First-principles data

When a Ga atom (bonded to 4 O; 3.78 Å from the defect) at an O vacancy holding two H (charge 0; as two H on metals; the missing O was bonded to 2 In and 1 Ga; nearest metals Ga at 1.9 Å, In at 2.0 Å, In at 2.5 Å, Zn at 3.1 Å and Ga at 3.4 Å) in amorphous phase of InGaZnO4 (3 K/ps quench) is calculated with LAK on r²SCAN geometries (remark: such values missed their lab check; a learned potential made the glass), the quadrupole coupling C_Q of ⁷¹Ga is -12.6 MHz.
When a Ga atom (bonded to 5 O; 3.77 Å from the defect) at an O vacancy holding one H (charge -1; as H on metal; the missing O was bonded to 2 In, 1 Ga and 1 Zn; nearest metals In at 2.0 Å, In at 2.2 Å, Ga at 2.2 Å, Zn at 2.3 Å and Ga at 3.5 Å) in amorphous InGaZnO_x (In/Ga/Zn molar ratio 1/3/2) is calculated with r2SCAN (remark: such values missed their lab check; a learned potential made the glass; metals trap two of the electrons, and in HSE06 such forms are almost never as stable as charge +1), the quadrupole coupling C_Q of ⁷¹Ga is 22.8 MHz and the field-gradient asymmetry η is 0.09.
We ran LAK on r²SCAN geometries on a Ga atom (bonded to 5 O; 3.42 Å from the defect) at an O vacancy holding one H (charge -1; as H on metal; the missing O was bonded to 3 Ga; nearest metals Ga at 1.6 Å, Ga at 1.6 Å, Ga at 2.1 Å, Ga at 3.3 Å and Ga at 3.4 Å) in amorphous Ga2O3 (remark: such values missed their lab check; a learned potential made the glass; metals trap two of the electrons, and in HSE06 such forms are almost never as stable as charge +1) and found that its quadrupole coupling C_Q of ⁷¹Ga is 6.0 MHz.
We ran HSE06 on r²SCAN geometries on a Ga atom (bonded to 5 O at 1.86 to 1.98 Å) in amorphous In-Ga-Zn oxide (In:Ga:Zn = 1:4:1) (defect-free, quenched sample 1) (remark: such values missed their lab check; a learned potential made the glass) and found that its quadrupole coupling C_Q of ⁷¹Ga is -20.0 MHz.
We ran r2SCAN on a Ga atom (with a share of the trapped electrons; neighbours O at 1.84, 1.89 and 2.01 Å; nearest metal Ga at 2.42 Å; 2.49 Å from the defect) at an O vacancy holding one H (charge -1; as H on metal; the missing O was bonded to 3 Ga; nearest metals Ga at 1.8 Å, Ga at 2.4 Å, Ga at 2.5 Å, Ga at 2.6 Å and Zn at 3.0 Å) in a-GaZnO (Ga:Zn = 2:1) (remark: such values missed their lab check; a learned potential made the glass; metals trap two of the electrons, and in HSE06 such forms are almost never as stable as charge +1) and found that its quadrupole coupling C_Q of ⁷¹Ga is -31.3 MHz and its field-gradient asymmetry η is 0.65.
When a Ga atom (bonded to 4 O at 1.82 to 1.88 Å) in amorphous InGaZnO_x (In/Ga/Zn molar ratio 2/1/1) (melt-quench model no. 7, without defects) is calculated with r2SCAN (remark: such values missed their lab check; a learned potential made the glass), the quadrupole coupling C_Q of ⁷¹Ga is 10.9 MHz and the field-gradient asymmetry η is 0.70.
We ran r²SCAN with semicore states on a Ga atom (bonded to 4 O at 1.83 to 1.87 Å) (the lower in coupling of 2 such) in amorphous In-Ga oxide (In:Ga = 1:1) (defect-free, quenched sample 3) (remark: such values missed their lab check; a learned potential made the glass) and found that its quadrupole coupling C_Q of ⁷¹Ga is -3.9 MHz.
When a Ga atom (bonded to 4 O at 1.82 to 1.87 Å) in amorphous InGaZnO_x (In/Ga/Zn molar ratio 2/2/1) (melt-quench model no. 7, without defects) is calculated with r²SCAN with semicore states (remark: such values missed their lab check; a learned potential made the glass; the sign means little, as η is near 1), the quadrupole coupling C_Q of ⁷¹Ga is 10.9 MHz.
We ran LAK on r²SCAN geometries on a Ga atom (with a share of the trapped electrons; neighbours O at 1.84, 1.87 and 1.89 Å; nearest metal In at 2.83 Å; 1.77 Å from the defect) at an O vacancy (charge 0; the missing O was bonded to 2 In and 2 Ga; nearest metals Ga at 1.8 Å, In at 1.9 Å, Ga at 2.2 Å, In at 2.7 Å and Ga at 3.3 Å) in a-InGaO (In:Ga = 3:1) (remark: such values missed their lab check; a learned potential made the glass; it may ionize in a larger cell) and found that its quadrupole coupling C_Q of ⁷¹Ga is 10.4 MHz and its field-gradient asymmetry η is 0.87.
When a Ga atom (bonded to 4 O at 1.82 to 1.88 Å) in a-GaZnO (Ga:Zn = 1:1) (melt-quench model no. 2, without defects) is calculated with r2SCAN (remark: such values missed their lab check; a learned potential made the glass), the quadrupole coupling C_Q of ⁷¹Ga is 14.1 MHz and the field-gradient asymmetry η is 0.63.